Computed values

CaIn2SnBr6 (R3) | HSE06 | calculated minimum direct band gap 3.46 eV | calculated Eg (with SOC) 3.41 eV | calculated minimum vertical band gap in the presence of SOC 3.41 eV
RbK2SbCl6 (R3) | HSE06 | calculated minimum direct band gap 4.53 eV | calculated Eg (with SOC) 4.26 eV | calculated minimum vertical band gap in the presence of SOC 4.28 eV
Tl3O(OH) (C2/m) | HSE06 | calculated minimum direct band gap 1.49 eV | calculated Eg (with SOC) 1.18 eV | calculated minimum vertical band gap in the presence of SOC 1.46 eV
C4H10K2O12P4Zn2 (P-1) | HSE06 | calculated minimum direct band gap 6.72 eV | calculated Eg (with SOC) 6.72 eV
ZnInSnCl5 (C2/c) | HSE06 | calculated minimum direct band gap 3.91 eV | calculated Eg (with SOC) 3.71 eV | calculated minimum vertical band gap in the presence of SOC 3.86 eV
C18H9F4NO2 (P-1) | HSE06 | calculated minimum direct band gap 2.68 eV | calculated Eg (with SOC) 2.65 eV
Cs2PuI6 (Fm-3m) | HSE06 | calculated minimum direct band gap 1.39 eV
Na2AgU2Se6 (C2/m) | HSE06 | calculated minimum direct band gap 0.52 eV